DFT results

At the DFT-LDA level, SnWMoSeS5 (space group Cm, #8) shows a density of states within about 0.4 eV of the Fermi level of 0.237 states/eV per atom.

At the r2SCAN-L level, a substitutional Cu impurity at the Ni site (Cu_Ni) in Ru3IrNiAl5 (space group P4mm, #99) (substitution level 1/4) shows a density of states within about 0.4 eV of the Fermi level of 0.464 states/eV per atom.

At the WC level, neutral H at an interstitial site (H_i) in In8N5P3 (space group Pm, #6) (32-site supercell) shows a density of states within about 0.4 eV of the Fermi level of 0.105 states/eV per atom.

According to mBEEF, Pt2Al (space group Pnma, #62) has a density of states within about 0.4 eV of the Fermi level of 0.363 states/eV per atom.

According to optPBE-vdW, HfCoSi (space group Pnma, #62) has a density of states within about 0.4 eV of the Fermi level of 0.709 states/eV per atom.

According to WC, TaNb3VN5 (space group Amm2, #38) has a density of states within about 0.4 eV of the Fermi level of 0.176 states/eV per atom.

According to r2SCAN+D3(BJ), a substitutional Al impurity at the Ru site (Al_Ru) (site 1 of 2) in 9R-BaRuO3 (space group R-3m, #166) (substitution level 1/6) has a density of states within about 0.4 eV of the Fermi level of 0.562 states/eV per atom.

At the r2SCAN+D3(BJ) level, a substitutional Si impurity at the In site (Si_In) in CaZnIn (space group Pnma, #62) (substitution level 1/8) shows a density of states within about 0.4 eV of the Fermi level of 0.369 states/eV per atom.

At the HSE06 hybrid DFT level, a substitutional Ag impurity at the Fe site (Ag_Fe) in L12 Fe3Ge (substitution level 1/24) shows a density of states within about 0.4 eV of the Fermi level of 0.324 states/eV per atom, a spin polarisation near the Fermi level of -36.77 %, a net spin moment of the cell of 65.42 μB and a largest spin moment on one atom of 3.071 μB.

According to HSE06 hybrid DFT, a neutral vacancy on the Cu sublattice (V_Cu) (4-fold site) in Cu5ZnO8 (space group F-43m, #216) (28-site supercell) has a density of states within about 0.4 eV of the Fermi level of 0.220 states/eV per atom, a spin polarisation near the Fermi level of -22.35 %, a net spin moment of the cell of 16.97 μB and a largest spin moment on one atom of 1.072 μB.

According to r2SCAN meta-GGA, Zr substituting for Hf in HfPtNiZn (space group I-4m2) (1 in 8) has a density of states within about 0.4 eV of the Fermi level of 0.451 states/eV per atom.

At the DFT (PBEsol) level, a neutral Ge-on-Ni antisite defect (Ge_Ni) in Sr3Ni4Ge4 (space group I-43m, #217) (33-site supercell) shows a density of states within about 0.4 eV of the Fermi level of 0.571 states/eV per atom.

At the r2SCAN meta-GGA level, a neutral vacancy on the Al sublattice (V_Al) (next to 2 N) in Ga6Al2N5As3 (space group P1, #1) (32-site supercell) shows a density of states within about 0.4 eV of the Fermi level of 0.095 states/eV per atom.

At the DFT (PBEsol) level, Cu2Au3Sn (space group P1) (remark: doubtful: the cells may differ in a second way, such as a distortion that only some of them made, so their differences needn't come from the stated change) shows a density of states within about 0.4 eV of the Fermi level of 0.322 states/eV per atom.

At the r2SCAN+SOC level, a substitutional Sn impurity at the Hf site (Sn_Hf) (site 1 of 2) in HfZrTiN3 (space group P-6m2, #187) (substitution level 1/8) shows a density of states within about 0.4 eV of the Fermi level of 0.303 states/eV per atom.

According to HSE06 hybrid DFT, La substituting for Sr in Sr2AuZn4Ge3 (space group C222) (1 in 6) has a density of states within about 0.4 eV of the Fermi level of 0.247 states/eV per atom.